First-principles data

Within r2SCAN+rVV10, TiBr4 adsorbed on bare cubic TaN(100), distorted (coverage 0.65 per nm², intact) (remark: the thin slab distorts; the surface is metastable, as it has a lower form) is found to have a net Bader charge on the adsorbate of -0.97 e and a work function change on adsorption of 0.55 eV.
Within a collision-limit estimate on r2SCAN-D4//PBE0-D3(BJ), the gas-phase reaction SiI(NMe2)3 → SiI(NMe2)2 + NMe2 (remark: not checked against measurements) is found to have a log10 of an upper bound on the high-pressure rate constant in s⁻¹ (200 °C) of -18.9, a log10 of an upper bound on the high-pressure rate constant in s⁻¹ (300 °C) of -12.0 and a log10 of an upper bound on the high-pressure rate constant in s⁻¹ (400 °C) of -7.2.
F_i in amorphous InGaZnO4 generated with a cooling rate of 270 K/ps (fluoride site in the -1 state, cation–F distances 1.99 Å (Zn), 2.09 Å (In), 2.36 Å (Zn), EF at the CB edge, vs. ½F2) was studied in HISS (remark: a learned potential made the glass; not checked against measurements; one site in one model), where its formation energy (charge -1) equals -3.83 eV.
Within optB88-vdW//r2SCAN+rVV10, the reaction O-H* + HfCpCl3 → O-Hf(C5H5)Cl2* + HCl (HfCpCl3 = trichloro(cyclopentadienyl)hafnium) at a full inhibitor layer of (dimethylamino)trimethylsilane (bound by SiMe3(NMe2) + H* → SiC3H9* + C2H7N; 2.8 per nm²) on non-crystalline SiO2 with 4.1 surface OH groups per square nanometer (slab cell with a surface area of 1.45 nm²) (remark: not checked against measurements; one patch of a glass that a learned potential made; the slab has a lower form) is found to have a transition-state energy (relative to the separated reactants) of 1.41 eV, an activation barrier (from the adsorbed state) of 2.17 eV, a shift of the transition-state energy by the inhibitor (inhibited less uninhibited surface, each at its best site) of 1.95 eV, a reaction energy (from the separated reactants to the adsorbed products) of 0.98 eV and a reaction energy (from the separated reactants to the separated products) of 0.79 eV.
Th solute at the Σ3 (112)[1-10] STGB in fcc Ir (one segregated atom for every 0.72 nm² of boundary) was studied in DFT (r2SCAN) (remark: this method missed its lab check), where its segregation energy from a substitutional site in bulk Ir (negative if bound) (most stable site) equals -1.89 eV.
the reaction Me-amd* → CH3CNCH3* + CH3N* on Ni/Si-terminated NiSi(111) (Me-amd: N,N'-dimethylacetamidinate) was studied in rev-vdW-DF2 (remark: this method missed its lab check), where its activation barrier from the adsorbed reactant equals 0.50 eV.
Al-doped tetragonal (P42/nmc) ZrO2 with Al on 6.25% of cation sites and compensating vacancies on 1.56% of O sites (in-plane cell vectors of the polar phase's (001) plane scaled by -1% biaxial strain, own orientation of lowest energy, one special quasi-random Zr30Al2O63 cell) was studied in r2SCAN+rVV10, where its effective coordination number of Al equals 4.0, its mean bond length of Al equals 1.816 Å, its effective coordination number of Zr equals 6.5, its mean bond length of Zr equals 2.139 Å, its effective coordination number of O equals 3.1 and its mean bond length of O equals 2.111 Å.
Within r2SCAN + transition-state theory with r2SCAN vibrations, Zr–vacancy pair on the Al sublattice in ZrAl (Cmcm, no. 63) (remark: this method missed its lab check on diffusion in compounds; uses lower magnetic states in which it wasn't relaxed) is found to have a log10 of the defect's own diffusion coefficient in cm²/s at 300 °C (along a) of -18.0.
Within DFT (r2SCAN), the 96 O atoms in amorphous In-Ga-Zn-O (In:Ga:Zn = 5:1:3) (quenched, defect-free, sample ID 1) (remark: not checked against measurements; a learned potential made the glass) is found to have a mean initial-state O 1s binding-energy shift (of the 4 bonded to 2 In and 1 Ga, relative to the mean of all) of 0.15 eV, a mean initial-state O 1s binding-energy shift (of the 9 bonded to 2 In, 1 Ga and 1 Zn, relative to the mean of all) of 0.40 eV, a mean initial-state O 1s binding-energy shift (of the 4 bonded to 2 In and 1 Zn, relative to the mean of all) of -0.62 eV, a mean initial-state O 1s binding-energy shift (of the 17 bonded to 2 In and 2 Zn, relative to the mean of all) of -0.07 eV, a mean initial-state O 1s binding-energy shift (of the 7 bonded to 3 In, relative to the mean of all) of -0.49 eV and a mean initial-state O 1s binding-energy shift (of the 3 bonded to 3 In and 1 Ga, relative to the mean of all) of 0.40 eV.
Within ωB97M-V//ωB97X-D3(BJ), the splitting of a free SnI2 molecule into neutral SnI and I fragments (remark: not checked against measurements) is found to have a bond dissociation energy at 0 K of 2.51 eV.
Within harmonic transition-state theory on rev-vdW-DF2, the reaction Ru(acac)2(CO)2* → Ru(acac)2(CO)* + CO* on Ru(0001) (acac: acetylacetonate) (remark: this method missed its lab check on barriers) is found to have a log10 of the forward rate constant in s⁻¹ (200 °C) of 11.3, a log10 of the forward rate constant in s⁻¹ (300 °C) of 11.6, a log10 of the forward rate constant in s⁻¹ (400 °C) of 11.8, a log10 of the backward rate constant in s⁻¹ (300 °C, per site at unit coverages) of -1.9 and a log10 of the reaction probability per collision from the gas (300 °C) of 0.0.
A defect pair of a hydrogen interstitial and a hydrogen interstitial in bixbyite yttrium oxide (charge 0, atom: Y with 6 O at 2.23 to 2.36 Å and 1 H at 2.36 Å, 2.4 Å from the defect) was studied in DFT (r2SCAN), where its Bader charge of Y (ground state) equals 2.18 e and its change in the Bader charge of Y (from the perfect crystal) equals -0.02 e.
the surface reaction Si2H6(ads) + Cl(ads) → SiH3SiH2(ads) + HCl(ads) on Si-terminated hexagonal MoSi2(10-11) was studied in rev-vdW-DF2, where its Si-H distance in the transition state (breaking bond) equals 2.06 Å, its H-Cl distance in the transition state (forming bond) equals 1.59 Å, its magnitude of the transition state's imaginary frequency (rigid slab) equals 641 cm-1, its net Bader charge on the adsorbate in the transition state equals -0.20 e and its zero-point correction to the forward barrier equals -0.12 eV.
Si3N4 (silicon nitride) (P63/m, no. 176) (structure type β-Si3N4, shear loading on (01-10) parallel to [0001], other σij = 0) was studied in DFT (r2SCAN), where its stiffness of the softest long-wavelength acoustic wave (at 23.1% shear strain) equals 36.4 GPa.
An In atom (with a share of the trapped electrons; neighbours O at 2.14, 2.16, 2.17 and 2.28 Å; nearest metal In at 2.95 Å; 1.53 Å from the defect) at an O vacancy holding one H (charge -1; as H on metal; the missing O was bonded to 2 In, 1 Ga and 1 Zn; nearest metals In at 1.5 Å, In at 1.8 Å, In at 2.6 Å, In at 2.8 Å and Ga at 3.4 Å) in amorphous In-Ga-Zn-O (In:Ga:Zn = 2:3:1) was studied in HSE06 on r2SCAN geometries (remark: such values missed their lab check, which had only other elements; a learned potential made the glass; metals trap two of the electrons, and in HSE06 such forms are almost never as stable as charge +1), where its quadrupole coupling C_Q of ¹¹⁵In equals -101 MHz and its field-gradient asymmetry η equals 0.78.
Within r2SCAN+rVV10, Br2 on an otherwise clean Co(0001) surface (coverage 1.19 per nm², reacted: split into 2 × Br (on Co), 1 Br-Br bond opened) is found to have a shortest bond from adsorbate Br to surface Co of 2.46 Å.